At the HSE06 level, Cd1 Cs2 Ge1 S4 in I-4 shows an electron effective mass m* of 0.43 m₀.
At the TPSS level, ordered Cs0.5Rb0.5CaP in P4mm shows an electron effective mass m* of 0.28 m₀.
According to PBEsol, Hf1 S6 V3 in R-3 has an electron effective mass m* of 1.00 m₀.
According to r²SCAN+D3(BJ), ordered Sb2S0.5Se0.5Te2 in Pm has an electron effective mass m* of 0.14 m₀.